Compound, Symmetry, Case, Method, Remark, Formation energy [eV]
LaRu2Ga2B, P4/mmm, "neutral Ga_{B}, 24-atom cell, from the pure elements", GGA-PBEsol, -, 1.91
Zr5In3, P63/mcm, "neutral Vac_{In}, 32-atom cell, In-rich", SevenNet-0 (machine-learned potential), -, 2.09
Au2Zn2Al, P2/c, "neutral Al-on-Zn antisite (12-fold site), 30-atom cell, from the pure elements", GGA-PBEsol, -, -0.44
Co3Ga2Al, P4/mmm, "neutral Co vacancy (next to 4 Al and 4 Ga), 24-atom cell, from the pure elements", r²SCAN, doubtful: it includes the strain energy of another functional's geometry, 0.38